Simulation summary

* Y5Cu2In (space group I4/mcm): r2SCAN meta-GGA D(EF) 1.06 per eV per atom
* Ti₂PtCuGa₂ (space group P6̄m2, #187): r2SCAN meta-GGA D(EF) 0.41 per eV per atom